MoPt₂(0 0 1) slab in No. 71, film thickness 12.4 Å
functional: DFT (LDA)
γ_surf: 3.1 J m-2

ordered AlAs₀.₅Sb₀.₅ in No. 6, neutral Al self-interstitial (Alᵢ), supercell of 24 atoms
functional: mBEEF
calculated E_gap (HOMO-LUMO): 0.000 eV